Relaxed structures from a DFT study of these cases:
- C on As's site with added H near the interface of Al2O3 on As-terminated In0.5Ga0.5As(001)
- C on As's site near the interface of Al2O3 on As-terminated In0.5Ga0.5As(001)

They can include metastable forms and reference structures, such as a clean host or a free molecule. Learned potentials proposed many of the starting structures, and made any amorphous part.

A periodic cell (Al58As55CGa24H5In24O81, charge -2), relaxed in r2SCAN:
248
Lattice="11.849 0 0 0 11.7451 0 -0.5169 -0.4714 31.2563" pbc="T T T"
As 0.898 0.708 0.189
As 7.949 2.06 0.237
As 4.117 4.684 0.199
As 8.087 7.728 0.226
As 10.599 4.776 0.387
H 5.223 5.701 0.436
As 0.622 6.452 0.503
As 3.418 9.313 0.625
As 9.571 9.678 0.63
In 11.758 2.704 1.562
In 5.737 8.689 1.565
Ga 2.595 11.429 1.598
Ga 8.491 -0.026 1.738
In 5.684 2.893 1.675
Ga 8.952 5.898 1.833
Ga 2.58 5.667 1.897
In 11.642 8.564 1.89
As 4.055 1.264 3
As 10.044 1.338 3.11
As 7.331 4.383 3.102
As 4.131 7.146 3.178
As 7.212 10.142 3.197
As 1.37 4.07 3.289
As 1.339 10.096 3.298
As 10.07 7.237 3.501
Ga 8.634 2.786 4.565
In 5.601 11.622 4.639
Ga 2.791 2.678 4.681
In 5.649 5.67 4.703
Ga 2.749 8.595 4.673
In 11.531 11.568 4.689
In 11.653 5.59 4.773
Ga 8.589 8.7 4.772
As 1.362 1.253 6.129
As 7.265 1.325 6.066
As 9.955 4.169 6.143
As 1.382 7.142 6.148
As 4.066 10.107 6.126
As 4.097 4.159 6.171
As 7.214 7.187 6.165
As 9.972 10.127 6.207
In 11.596 2.723 7.612
Ga 2.696 5.656 7.612
Ga 8.593 5.679 7.599
In 11.593 8.591 7.631
Ga 2.703 11.536 7.624
Ga 8.601 11.614 7.61
In 5.706 2.728 7.655
In 5.643 8.667 7.662
As 4.081 1.254 9.082
As 9.988 1.277 9.082
As 1.291 4.237 9.076
As 7.256 4.24 9.111
As 4.037 7.137 9.052
As 9.967 7.109 9.06
As 1.337 10.079 9.081
As 7.255 10.158 9.086
Ga 2.69 2.756 10.495
Ga 2.676 8.572 10.55
Ga 8.611 8.621 10.509
In 5.701 -0.135 10.643
Ga 8.653 2.762 10.565
In 11.474 5.614 10.626
In 5.594 5.696 10.579
In 11.59 11.547 10.567
As 1.326 1.343 11.965
As 4.004 4.183 12.012
As 1.258 7.115 11.995
As 7.192 7.208 11.967
As 4.094 10.031 11.96
As 10.003 10.033 11.974
As 7.29 1.393 12.082
As 9.89 4.171 12.152
Ga 2.76 -0.159 13.314
Ga 8.724 -0.155 13.417
Ga 2.573 5.613 13.469
Ga 8.235 5.59 13.522
In 11.539 8.56 13.54
In 11.579 2.687 13.602
In 5.78 3.02 13.603
In 5.646 8.622 13.573
C 6.893 4.614 14.649
As 4.169 1.25 14.766
As 9.798 7.002 14.849
As 1.42 10.153 14.78
As 3.919 7.076 14.897
As 7.353 10.203 14.866
As 10.129 1.063 15.031
As 1.305 4.168 15.124
H 7.576 4.02 15.294
In 5.657 5.626 16.206
Ga 9.053 3.049 16.323
Ga 8.72 8.7 16.295
Ga 2.826 8.804 16.282
In 5.657 -0.194 16.405
Ga 2.789 2.481 16.405
In 11.415 5.71 16.464
In -0.074 11.408 16.555
As 0.702 7.912 17.452
As 6.572 7.867 17.492
H 8.47 0.355 17.674
As 7.395 1.432 17.657
As 4.586 3.554 17.683
As 2.114 0.538 17.768
As 4.68 9.542 17.841
As 10.599 9.411 17.875
As 10.095 4.612 18.465
H 1.002 7.575 18.899
Al 3.109 4.022 19.413
O 9.717 -0.165 19.789
O 1.527 4.738 19.803
O 0.072 2.084 19.936
O 7.019 5.933 19.891
Al 6.994 7.867 19.896
Al 1.61 1.115 20.044
Al -0.063 3.885 19.959
Al 7.502 1.795 20.07
Al 8.789 5.799 20.072
O 7.011 9.653 20.142
O 4.569 0.386 20.319
Al 10.447 1.226 20.414
O 9.134 2.437 20.526
O 8.815 7.587 20.498
Al 8.399 10.719 20.455
O 2.814 2.549 20.622
O 3.928 5.2 20.578
Al 5.694 10.862 20.577
Al 4.559 2.01 20.722
O 6.165 2.832 20.706
O 7.195 0.219 20.895
Al 5.584 5.77 20.88
Al 2.24 5.885 21.066
O 5.539 7.54 21.101
O 1.136 -0.043 21.263
O 2.701 7.577 21.408
O 0.468 6.409 21.626
O 8.854 5.005 21.696
O 11.303 3.787 21.758
Al 9.855 8.348 21.766
O -0.266 8.928 21.842
O 9.173 10.007 21.92
Al 4.228 8.353 21.994
O 4.813 10.071 21.996
Al 9.362 3.344 22.087
O 10.524 1.014 22.24
Al 0.697 10.448 22.331
O 6.305 5.141 22.427
Al 1.132 7.902 22.368
O 4.484 2.671 22.493
Al 6.244 3.333 22.469
O 2.109 4.84 22.552
O 7.849 2.557 22.703
Al 2.817 3.26 22.746
Al 0.3 5.044 22.693
Al 7.959 5.931 22.948
O 1.972 9.462 23.017
Al 9.838 11.245 22.98
O 9.297 7.224 23.064
Al -0.364 2.118 23.288
O 1.359 2.488 23.32
Al 4.868 11.006 23.561
O 4.145 7.759 23.709
O 11.396 10.838 23.712
O 5.957 0.763 23.772
O 10.106 3.129 23.785
O 8.55 0.004 24.031
O 3.594 0.544 24.111
Al 7.538 1.475 24.052
O 1.286 7.369 24.083
O 6.141 3.184 24.333
O 7.097 7.043 24.295
Al 4.695 1.964 24.442
O 8.32 4.903 24.42
O -0.31 5.228 24.36
O 6.199 10.014 24.355
Al 2.631 8.627 24.536
O 3.3 3.318 24.637
Al 8.825 7.622 24.747
Al 5.404 7.214 24.806
O 3.824 10.004 24.828
O 0.007 1.474 24.942
O 9.084 9.29 24.882
Al 9.982 4.474 25.001
Al 7.805 10.391 24.963
Al 6.687 4.673 25.11
Al 1.587 2.407 25.206
Al -0.112 -0.216 25.305
O 5.12 5.514 25.294
Al 0.875 6.179 25.327
Al 3.051 -0.28 25.647
O 7.961 1.695 25.82
Al 3.627 4.631 25.827
O 1.358 10.756 25.854
O 2.512 5.927 25.955
O 9.679 6.712 25.969
Al 5.37 9.894 25.978
O 2.495 1.303 26.287
O 4.99 1.961 26.274
O 1.048 3.671 26.27
O 5.349 8.135 26.33
O 2.288 8.47 26.301
O 10.395 0.102 26.461
O 9.898 3.525 26.503
Al 9.598 1.73 26.594
O 7.104 10.338 26.596
Al 6.604 2.351 26.759
O 6.832 4.117 26.76
O 0.357 6.75 26.928
O 4.416 11.107 26.891
Al 10.608 7.532 27.242
O 11.172 9.238 27.244
Al 1.162 9.57 27.294
Al 3.549 2.034 27.536
O 3.563 3.861 27.466
Al 2.195 7.016 27.479
Al 10.674 10.835 27.934
Al 1.143 3.652 27.999
Al 5.233 7.645 28.055
Al 7.739 10.021 28.218
Al 9.728 3.725 28.348
O 3.869 6.543 28.261
O 8.464 8.448 28.28
O 0.523 11.122 28.332
O 9.428 1.941 28.38
O 6.945 2.031 28.426
Al 6.781 4.864 28.352
O 6.616 6.601 28.413
O 1.897 2.127 28.632
O 1.809 8.474 28.637
O -0.45 4.108 28.715
O 1.725 5.299 28.713
O 9.099 11.111 28.68
Al 4.792 11.217 28.651
O 8.486 4.934 28.772
O 10.381 6.759 28.845
O 4.731 9.171 28.813
O 4.503 1.34 28.901
Al 3.65 4.9 28.985
O 6.596 11.159 29.019
Al 8.471 6.866 29.086
Al 8.046 0.803 29.192
O 5.463 4.112 29.239
O 3.019 11.057 29.22
Al 1.581 0.454 29.343
Al -0.035 5.744 29.347
Al 3.077 9.292 29.591
Al 5.715 2.36 29.7
H 9.492 9.423 30.462

A periodic cell (Al58As55CGa24H5In24O81, charge -2), relaxed in r2SCAN:
248
Lattice="11.849 0 0 0 11.7451 0 -0.5169 -0.4714 31.2563" pbc="T T T"
As 0.909 0.698 0.199
As 7.947 2.054 0.246
As 4.117 4.667 0.198
As 8.091 7.713 0.236
As 10.599 4.748 0.384
H 5.221 5.683 0.448
As 0.619 6.428 0.501
As 3.423 9.295 0.623
As 9.576 9.663 0.639
In 11.759 2.684 1.575
In 5.74 8.669 1.57
Ga 2.6 11.405 1.607
In 5.684 2.873 1.684
Ga 8.491 11.701 1.745
Ga 8.957 5.87 1.836
Ga 2.581 5.641 1.901
In 11.645 8.536 1.898
As 4.063 1.235 3.011
As 10.047 1.312 3.121
As 7.339 4.352 3.115
As 4.135 7.119 3.183
As 7.218 10.116 3.205
As 1.375 4.045 3.299
As 1.344 10.066 3.307
As 10.078 7.204 3.509
Ga 8.639 2.75 4.585
Ga 2.797 2.647 4.688
In 5.654 5.639 4.709
Ga 2.754 8.562 4.684
In 11.533 11.536 4.697
In 5.609 11.59 4.651
In 11.662 5.562 4.787
Ga 8.594 8.665 4.779
As 1.369 1.217 6.134
As 7.277 1.278 6.089
As 4.079 10.068 6.139
As 4.109 4.12 6.18
As 9.971 4.132 6.159
As 1.396 7.104 6.169
As 7.226 7.146 6.173
As 9.982 10.086 6.215
In 11.617 2.686 7.631
Ga 2.716 5.612 7.63
Ga 8.604 5.636 7.61
In 11.602 8.555 7.647
Ga 2.708 11.495 7.63
Ga 8.611 11.555 7.634
In 5.714 2.685 7.669
In 5.652 8.617 7.674
As 4.083 1.208 9.091
As 10.005 1.23 9.086
As 1.324 4.189 9.103
As 7.267 4.199 9.118
As 4.059 7.086 9.077
As 9.983 7.061 9.074
As 1.357 10.032 9.095
As 7.271 10.08 9.115
Ga 2.721 2.708 10.54
Ga 8.665 2.713 10.562
In 5.616 5.643 10.61
In 11.513 5.586 10.636
Ga 2.694 8.521 10.571
Ga 8.611 8.522 10.555
In 5.689 11.538 10.633
In 11.609 11.505 10.572
As 1.344 1.287 11.993
As 7.28 1.329 12.039
As 1.302 7.06 12.034
As 4.114 9.961 11.992
As 10.032 9.961 11.959
As 4.056 4.125 12.068
As 9.931 4.12 12.129
As 7.229 7.08 12.055
Ga 2.775 11.525 13.335
Ga 8.715 11.517 13.338
Ga 2.619 5.557 13.524
In 11.597 2.664 13.606
Ga 8.312 5.423 13.62
In 5.663 8.535 13.605
In 11.565 8.511 13.551
In 5.844 2.927 13.655
As 4.175 1.2 14.789
C 7.16 4.277 14.83
As 1.397 10.143 14.809
As 7.369 10.157 14.838
As 9.968 1.12 14.927
As 9.823 6.968 14.857
As 4.002 6.964 14.979
As 1.311 4.131 15.157
Ga 8.491 3.091 15.772
H 9.839 3.897 15.949
In 5.831 5.454 16.251
Ga 8.732 8.667 16.286
Ga 2.832 8.764 16.302
In 5.731 -0.203 16.391
Ga 2.775 2.428 16.417
In 11.376 5.65 16.508
In -0.186 11.461 16.534
As 6.605 7.835 17.493
As 0.7 7.891 17.459
H 8.61 0.606 17.568
As 7.441 1.572 17.571
As 4.557 3.475 17.745
As 2.033 0.513 17.767
As 4.715 9.539 17.829
As 10.593 9.405 17.857
As 10.027 4.639 18.508
H 0.996 7.615 18.921
Al 3.072 4.058 19.425
O 9.692 -0.126 19.75
O 1.495 4.774 19.806
O 0.056 2.117 19.94
O 7.01 5.972 19.924
Al 6.983 7.898 19.91
Al 7.506 1.874 20.021
Al -0.106 3.922 19.958
Al 1.586 1.141 20.051
Al 8.787 5.851 20.103
O 6.993 9.686 20.141
O 4.541 0.431 20.281
Al 10.431 1.252 20.401
Al 8.381 10.76 20.437
O 9.128 2.468 20.527
O 8.793 7.638 20.523
Al 5.661 10.899 20.54
O 2.781 2.584 20.65
O 3.907 5.239 20.571
Al 4.557 2.067 20.653
O 6.17 2.887 20.682
O 7.167 0.277 20.789
Al 5.565 5.807 20.896
Al 2.215 5.921 21.07
O 5.514 7.578 21.104
O 1.122 -0.019 21.271
O 2.676 7.611 21.413
O 0.448 6.436 21.638
O 8.842 5.041 21.722
O 11.286 3.809 21.769
Al 9.831 8.395 21.785
O -0.288 8.959 21.856
O 9.154 10.061 21.91
Al 4.205 8.391 21.993
O 4.79 10.113 21.979
Al 9.346 3.375 22.088
O 10.513 1.032 22.228
Al 0.679 10.476 22.34
O 6.285 5.172 22.442
Al 1.107 7.928 22.382
O 4.485 2.7 22.465
Al 6.23 3.361 22.455
O 2.095 4.857 22.544
O 7.833 2.585 22.695
Al 2.8 3.262 22.683
Al 0.288 5.065 22.698
Al 7.945 5.965 22.967
O 1.95 9.486 23.029
Al 9.822 11.279 22.99
O 9.287 7.261 23.077
Al -0.374 2.14 23.274
O 1.349 2.508 23.303
Al 4.853 11.036 23.551
O 4.132 7.787 23.708
O 11.38 10.87 23.719
O 5.941 0.788 23.759
O 10.086 3.135 23.785
O 8.529 0.048 24.029
O 3.578 0.569 24.103
Al 7.514 1.519 24.054
O 1.272 7.385 24.093
O 6.136 3.198 24.329
O 7.088 7.08 24.299
O 6.183 10.044 24.349
Al 4.679 1.991 24.428
O 8.309 4.93 24.436
O -0.329 5.243 24.366
Al 2.618 8.648 24.54
O 3.292 3.336 24.621
Al 5.392 7.234 24.802
Al 8.814 7.669 24.755
O 3.81 10.03 24.824
O 0.004 1.504 24.934
O 9.072 9.341 24.861
Al 9.969 4.472 24.994
Al 7.785 10.432 24.958
Al 6.674 4.685 25.113
Al 1.588 2.437 25.187
Al -0.118 -0.182 25.307
O 5.111 5.533 25.289
Al 0.866 6.184 25.335
Al 3.038 -0.254 25.641
O 7.943 1.716 25.828
Al 3.614 4.648 25.815
O 1.347 10.782 25.858
O 2.511 5.955 25.955
O 9.662 6.771 25.985
Al 5.354 9.916 25.971
O 2.482 1.33 26.279
O 4.978 1.977 26.267
O 1.053 3.705 26.257
O 5.333 8.156 26.326
O 2.279 8.498 26.304
O 10.391 0.13 26.465
O 9.888 3.541 26.505
Al 9.58 1.749 26.598
O 7.089 10.358 26.592
Al 6.586 2.366 26.768
O 6.816 4.132 26.763
O 0.354 6.763 26.939
O 4.399 11.128 26.889
Al 10.611 7.556 27.251
O 11.166 9.262 27.252
Al 1.155 9.599 27.299
Al 3.54 2.054 27.527
O 3.557 3.88 27.46
Al 2.195 7.045 27.476
Al 10.666 10.86 27.937
Al 1.138 3.67 27.99
Al 5.228 7.665 28.052
Al 7.724 10.045 28.217
O 3.861 6.565 28.265
O 8.44 8.474 28.303
O 0.515 11.147 28.336
O 9.414 1.962 28.385
O 6.932 2.057 28.437
Al 9.719 3.743 28.352
Al 6.771 4.882 28.353
O 6.607 6.619 28.41
O 1.886 2.144 28.628
O 1.803 8.497 28.639
Al 4.781 11.237 28.648
O -0.456 4.129 28.703
O 1.724 5.308 28.717
O 9.088 11.133 28.679
O 8.478 4.953 28.772
O 4.728 9.192 28.811
O 4.491 1.361 28.897
O 10.375 6.782 28.851
Al 3.641 4.917 28.981
O 6.584 11.186 29.016
Al 8.461 6.884 29.085
Al 8.034 0.823 29.195
O 5.453 4.134 29.243
O 3.014 11.073 29.229
Al 1.578 0.472 29.347
Al -0.035 5.762 29.338
Al 3.076 9.307 29.594
Al 5.696 2.381 29.707
H 9.494 9.41 30.47

A periodic cell (Al58As55CGa24H5In24O81, charge -2), relaxed in r2SCAN:
248
Lattice="11.849 0 0 0 11.7451 0 -0.5169 -0.4714 31.2563" pbc="T T T"
As 0.958 0.737 0.219
As 7.94 2.076 0.214
As 4.138 4.689 0.179
As 8.12 7.717 0.249
As 10.636 4.786 0.384
H 5.243 5.711 0.396
As 0.653 6.464 0.475
As 3.48 9.338 0.618
As 9.604 9.678 0.64
In 11.8 2.728 1.583
In 5.79 8.691 1.575
Ga 2.654 11.441 1.615
Ga 8.523 -0.018 1.745
In 5.724 2.915 1.686
Ga 2.619 5.679 1.89
Ga 9.004 5.898 1.854
In 11.689 8.567 1.894
As 4.115 1.27 3.026
As 10.084 1.347 3.124
As 7.387 4.381 3.13
As 4.181 7.148 3.189
As 7.262 10.143 3.219
As 1.423 4.086 3.307
As 1.394 10.096 3.312
As 10.133 7.237 3.52
Ga 8.692 2.783 4.611
Ga 2.85 2.686 4.7
In 5.709 5.678 4.724
Ga 2.806 8.596 4.7
In 5.663 11.626 4.67
In 11.586 11.573 4.701
In 11.719 5.602 4.807
Ga 8.652 8.7 4.794
As 7.333 1.307 6.117
As 1.428 1.249 6.15
As 4.172 4.151 6.198
As 10.033 4.173 6.188
As 1.458 7.137 6.197
As 7.287 7.181 6.194
As 4.136 10.1 6.164
As 10.044 10.12 6.232
Ga 8.674 5.687 7.648
In 5.774 2.717 7.699
In 11.688 2.724 7.656
Ga 2.79 5.646 7.656
In 11.666 8.596 7.675
In 5.718 8.652 7.701
Ga 2.768 11.532 7.661
Ga 8.673 11.583 7.66
As 4.156 1.232 9.136
As 10.072 1.262 9.104
As 1.416 4.212 9.134
As 7.335 4.236 9.143
As 4.129 7.119 9.112
As 10.051 7.121 9.129
As 1.424 10.065 9.135
As 7.342 10.104 9.154
Ga 2.813 2.741 10.598
Ga 8.738 2.748 10.579
In 11.616 5.631 10.649
In 5.701 5.687 10.646
Ga 2.767 8.553 10.617
Ga 8.681 8.581 10.644
In 11.668 11.54 10.601
In 5.756 11.544 10.682
As 1.411 1.309 12.026
As 7.345 1.373 12.06
As 10.037 4.149 12.124
As 4.154 4.175 12.128
As 1.385 7.09 12.086
As 7.321 7.086 12.122
As 4.196 9.962 12.061
As 10.088 10.066 12.059
Ga 2.833 11.54 13.368
Ga 8.764 -0.092 13.454
In -0.148 2.737 13.622
Ga 2.735 5.619 13.603
In 11.62 8.538 13.582
In 5.956 2.968 13.699
Ga 8.454 5.407 13.658
In 5.739 8.506 13.692
As 4.204 1.263 14.796
As 1.453 10.154 14.844
C 7.343 4.266 14.88
As 9.892 7.003 14.916
As 7.439 10.2 14.876
As 10.08 1.295 15.087
As 4.166 6.883 15.126
As 1.399 4.161 15.206
Ga 8.407 3.001 16.003
Ga 2.92 8.738 16.288
In 5.689 -0.221 16.351
Ga 8.769 8.71 16.37
Ga 2.774 2.373 16.49
In 6.193 5.376 16.531
In 11.518 5.726 16.541
In -0.134 11.448 16.607
As 0.786 7.927 17.506
As 6.601 7.953 17.499
H 8.525 0.5 17.578
As 7.357 1.461 17.639
As 2.063 0.447 17.813
H 7.322 4.853 17.805
As 4.501 3.402 17.855
As 10.661 9.399 17.931
As 4.713 9.612 17.858
As 9.978 4.49 18.269
H 1.091 7.624 18.961
Al 2.968 4.054 19.419
O 9.604 -0.204 19.695
Al -0.18 3.8 19.844
O 1.384 4.752 19.763
Al 8.649 5.758 19.923
O 6.888 5.998 19.935
Al 6.918 7.891 19.9
O 0.006 2.001 19.953
Al 1.577 1.092 20.08
Al 7.49 1.814 20.072
O 6.926 9.659 20.194
O 4.507 0.452 20.267
O 8.794 7.547 20.377
Al 10.404 1.09 20.451
Al 4.531 2.127 20.451
O 9.141 2.366 20.501
Al 8.319 10.72 20.47
Al 5.593 10.894 20.537
O 6.172 2.887 20.635
O 3.805 5.24 20.56
O 2.691 2.571 20.664
O 7.118 0.241 20.836
Al 5.454 5.827 20.909
Al 2.113 5.909 21.045
O 5.416 7.591 21.098
O 1.15 -0.062 21.307
O 2.6 7.588 21.411
O 11.163 3.865 21.603
O 8.76 5 21.58
O 0.365 6.435 21.624
Al 9.839 8.303 21.63
O -0.312 8.948 21.843
O 9.125 9.938 21.85
Al 9.331 3.361 21.987
Al 4.112 8.401 21.99
O 4.701 10.12 21.967
O 10.5 0.776 22.244
O 4.443 2.725 22.406
Al 6.178 3.357 22.396
O 6.236 5.172 22.426
Al 1.056 7.898 22.402
Al 0.649 10.449 22.365
O 1.992 4.802 22.487
O 7.8 2.603 22.633
Al 2.718 3.199 22.564
Al 0.194 5.011 22.618
Al 7.934 5.94 22.874
O 9.283 7.217 22.966
O 1.919 9.443 23.044
Al 9.743 10.937 23.164
Al 11.429 1.903 23.275
O 1.261 2.464 23.253
Al 4.788 11.042 23.526
O 5.89 0.787 23.724
O 10.093 3.02 23.661
O 4.092 7.777 23.7
O 11.401 10.777 23.806
O 8.467 0.071 23.983
Al 7.467 1.533 23.987
O 3.527 0.569 24.08
O 1.228 7.337 24.103
O 7.091 7.099 24.215
O 6.121 3.183 24.285
O 11.444 5.198 24.306
O 6.124 10.047 24.324
Al 4.63 2.005 24.363
O 8.324 4.906 24.358
O 9.053 9.477 24.512
O 3.235 3.331 24.575
Al 8.809 7.757 24.6
Al 2.582 8.61 24.55
Al 5.392 7.229 24.749
O 3.764 10.023 24.822
Al 9.954 4.321 24.865
Al 7.709 10.484 24.91
O -0.01 1.457 24.965
Al 6.675 4.678 25.043
Al 1.561 2.449 25.137
O 5.111 5.525 25.235
Al 0.83 6.085 25.311
Al -0.117 -0.223 25.364
Al 3.02 -0.243 25.633
O 7.904 1.703 25.786
Al 3.606 4.644 25.758
O 2.498 5.945 25.927
O 9.575 7.017 25.946
Al 5.312 9.895 25.944
O 1.357 10.785 25.919
O 4.939 2.005 26.222
O 1.006 3.743 26.19
O 2.452 1.349 26.252
O 5.324 8.137 26.286
O 2.252 8.485 26.314
O 9.868 3.494 26.425
O 10.342 0.09 26.462
Al 9.532 1.706 26.567
O 7.106 10.296 26.555
Al 6.553 2.377 26.716
O 6.819 4.141 26.703
O 0.315 6.729 26.9
O 4.409 11.15 26.854
Al 10.607 7.579 27.218
O 11.158 9.28 27.255
Al 1.151 9.598 27.326
O 3.518 3.89 27.418
Al 3.515 2.07 27.488
Al 2.167 7.023 27.452
Al 1.122 3.69 27.934
Al 5.219 7.658 28.017
Al 10.636 10.861 27.962
O 3.848 6.566 28.237
Al 7.69 10.059 28.217
O 9.384 1.966 28.344
Al 9.702 3.741 28.273
Al 6.764 4.88 28.3
O 6.9 2.071 28.39
O 6.6 6.615 28.388
O 8.392 8.505 28.371
O 0.475 11.164 28.363
O 1.854 2.163 28.59
O 11.366 4.139 28.642
O 1.783 8.48 28.649
Al 4.754 11.255 28.613
O 8.471 4.945 28.727
O 1.702 5.319 28.679
O 9.053 11.15 28.683
O 10.35 6.792 28.814
O 4.716 9.193 28.764
O 4.456 1.375 28.867
Al 3.63 4.92 28.944
O 6.55 11.216 28.972
Al 8.442 6.89 29.069
Al 8.001 0.846 29.166
O 5.433 4.14 29.184
O 2.988 11.068 29.178
Al 1.565 0.494 29.332
Al -0.066 5.765 29.306
Al 3.075 9.303 29.573
Al 5.672 2.393 29.669
H 9.515 9.416 30.467

A periodic cell (Al58As55CGa24H5In24O81, charge -1, net moment 1 μB), relaxed in r2SCAN:
248
Lattice="11.849 0 0 0 11.7451 0 -0.5169 -0.4714 31.2563" pbc="T T T"
As 0.923 0.743 0.204
As 7.938 2.073 0.244
As 4.123 4.703 0.197
As 8.095 7.736 0.245
As 10.617 4.812 0.394
H 5.23 5.723 0.415
As 0.64 6.483 0.496
As 3.445 9.349 0.63
As 9.575 9.694 0.644
In 11.774 2.74 1.57
In 5.758 8.708 1.571
Ga 2.619 11.46 1.607
In 5.693 2.93 1.691
Ga 8.497 -0.006 1.754
Ga 2.594 5.697 1.9
Ga 8.971 5.926 1.85
In 11.659 8.592 1.894
As 4.07 1.297 3.015
As 10.054 1.373 3.117
As 7.348 4.413 3.117
As 4.146 7.176 3.186
As 7.22 10.166 3.214
As 1.384 4.104 3.299
As 1.357 10.126 3.304
As 10.093 7.269 3.514
Ga 8.65 2.82 4.581
Ga 2.806 2.713 4.69
In 5.667 5.706 4.712
Ga 2.765 8.627 4.682
In 11.548 11.602 4.689
In 5.616 11.655 4.65
In 11.673 5.625 4.784
Ga 8.608 8.735 4.78
As 1.375 1.288 6.138
As 7.278 1.358 6.082
As 4.08 10.143 6.142
As 4.112 4.196 6.182
As 9.972 4.213 6.163
As 1.399 7.177 6.165
As 7.232 7.223 6.177
As 9.988 10.166 6.215
Ga 8.616 -0.095 7.618
In 11.617 2.763 7.619
Ga 2.716 5.692 7.622
Ga 8.611 5.729 7.615
In 11.609 8.634 7.636
Ga 2.715 11.575 7.633
In 5.72 2.766 7.663
In 5.663 8.706 7.67
As 4.092 1.295 9.099
As 10.003 1.319 9.087
As 1.314 4.272 9.093
As 7.275 4.278 9.12
As 4.055 7.178 9.063
As 9.979 7.173 9.088
As 1.349 10.12 9.096
As 7.271 10.197 9.107
Ga 2.709 2.795 10.517
Ga 8.624 8.683 10.55
In 11.597 -0.154 10.568
In 5.709 -0.098 10.65
Ga 8.674 2.803 10.565
In 5.616 5.736 10.577
In 11.496 5.664 10.618
Ga 2.692 8.614 10.552
As 1.323 1.383 11.985
As 4.04 4.223 12.03
As 1.274 7.16 12.001
As 7.214 7.235 11.987
As 4.103 10.07 11.975
As 10.013 10.122 12.03
As 7.299 1.444 12.086
As 9.909 4.222 12.149
Ga 2.753 -0.126 13.316
Ga 8.703 -0.064 13.467
Ga 8.266 5.62 13.536
Ga 2.604 5.661 13.456
In 11.551 8.599 13.538
In 11.61 2.785 13.6
In 5.824 3.065 13.619
In 5.665 8.654 13.567
As 4.165 1.301 14.745
C 6.982 4.61 14.703
As 1.413 10.191 14.796
As 9.817 7.044 14.859
As 3.958 7.091 14.896
As 7.37 10.235 14.881
As 10.168 1.188 15.102
As 1.351 4.22 15.129
H 7.684 4.008 15.328
In 5.696 5.632 16.217
In 5.575 -0.225 16.34
Ga 8.737 8.734 16.317
Ga 2.833 8.807 16.263
Ga 2.812 2.516 16.41
In 11.464 5.757 16.438
Ga 8.93 2.799 16.591
In -0.049 11.438 16.616
As 0.718 7.931 17.471
As 6.575 7.888 17.469
H 8.361 0.213 17.735
As 4.604 3.565 17.696
As 2.144 0.575 17.782
As 7.301 1.304 17.765
As 4.67 9.541 17.834
As 10.621 9.427 17.914
As 10.062 4.532 18.336
H 1.033 7.59 18.915
Al 3.081 3.993 19.404
O 9.66 -0.212 19.737
O 1.478 4.687 19.767
O 6.947 5.901 19.837
Al -0.099 3.79 19.9
Al 6.962 7.847 19.869
O 0.047 1.995 19.977
Al 8.704 5.726 19.997
Al 1.614 1.076 20.071
O 6.987 9.628 20.139
Al 7.509 1.738 20.17
O 4.575 0.368 20.313
O 8.812 7.509 20.404
Al 10.448 1.084 20.493
O 9.166 2.349 20.535
Al 8.384 10.678 20.484
O 2.796 2.524 20.643
O 3.884 5.175 20.568
Al 5.685 10.837 20.61
Al 4.551 1.989 20.729
O 6.157 2.807 20.703
Al 5.536 5.761 20.869
O 7.183 0.169 20.966
Al 2.191 5.854 21.044
O 5.507 7.529 21.075
O 1.186 -0.092 21.286
O 2.682 7.537 21.405
O 11.213 3.849 21.641
O 8.802 4.976 21.631
O 0.435 6.401 21.602
Al 9.886 8.269 21.653
O -0.26 8.911 21.834
O 9.172 9.897 21.869
Al 9.375 3.334 22.03
Al 4.198 8.331 21.994
O 4.788 10.049 22.004
O 10.541 0.769 22.278
O 6.288 5.145 22.411
Al 1.125 7.871 22.377
Al 0.694 10.422 22.362
O 4.466 2.666 22.489
Al 6.224 3.343 22.454
O 2.045 4.786 22.513
Al 0.242 5.01 22.644
O 7.837 2.573 22.663
Al 2.762 3.208 22.703
Al 7.969 5.92 22.925
O 9.332 7.187 22.989
O 1.974 9.417 23.029
Al 9.78 10.899 23.191
Al 11.46 1.887 23.32
O 1.297 2.438 23.296
Al 4.838 10.993 23.565
O 10.129 3.01 23.7
O 4.148 7.736 23.707
O 5.934 0.757 23.757
O 11.447 10.744 23.809
O 8.516 0.044 24.012
Al 7.513 1.497 24.021
O 3.573 0.529 24.106
O 1.277 7.313 24.081
O 7.133 7.086 24.224
O 6.15 3.166 24.314
O -0.365 5.188 24.326
Al 4.675 1.957 24.424
O 8.349 4.879 24.398
O 6.176 10.016 24.36
Al 2.626 8.583 24.549
O 9.101 9.456 24.53
O 3.269 3.308 24.609
Al 8.853 7.738 24.62
Al 5.438 7.203 24.776
O 3.81 9.984 24.84
Al 9.994 4.314 24.91
Al 7.758 10.461 24.948
O 0.017 1.416 24.996
Al 6.714 4.639 25.105
Al 1.576 2.404 25.194
O 5.154 5.499 25.262
Al 0.86 6.102 25.317
Al -0.093 -0.267 25.383
Al 3.058 -0.285 25.659
O 7.934 1.676 25.816
Al 3.642 4.626 25.796
O 2.517 5.911 25.937
O 1.392 10.75 25.922
O 9.611 6.977 25.956
Al 5.36 9.864 25.979
O 1.022 3.692 26.232
O 2.495 1.311 26.277
O 4.976 1.974 26.257
O 5.364 8.107 26.312
O 2.278 8.448 26.311
O 10.364 0.058 26.479
O 9.895 3.472 26.46
Al 9.564 1.681 26.603
O 7.148 10.274 26.587
Al 6.588 2.336 26.765
O 6.845 4.1 26.754
O 0.338 6.72 26.902
O 4.447 11.116 26.875
Al 10.626 7.557 27.238
O 11.181 9.257 27.259
Al 1.177 9.565 27.328
O 3.553 3.866 27.443
Al 3.537 2.045 27.527
Al 2.187 6.993 27.469
Al 1.136 3.664 27.97
Al 5.24 7.63 28.044
Al 10.665 10.833 27.983
O 3.87 6.536 28.247
Al 7.727 10.029 28.249
Al 9.724 3.716 28.315
Al 6.785 4.853 28.347
O 9.412 1.939 28.377
O 6.931 2.034 28.433
O 6.621 6.589 28.411
O 8.434 8.472 28.366
O 0.508 11.135 28.363
O 1.886 2.14 28.612
O 1.807 8.454 28.65
Al 4.783 11.224 28.641
O -0.461 4.112 28.684
O 1.717 5.302 28.693
O 9.085 11.123 28.713
O 8.493 4.923 28.756
O 10.375 6.765 28.828
O 4.733 9.165 28.787
O 4.486 1.346 28.893
Al 3.649 4.898 28.971
O 6.579 11.178 29.005
Al 8.468 6.866 29.09
Al 8.032 0.814 29.211
O 5.453 4.109 29.223
O 3.01 11.049 29.188
Al 1.583 0.469 29.346
Al -0.05 5.742 29.341
Al 3.086 9.284 29.586
Al 5.696 2.363 29.705
H 9.489 9.437 30.475
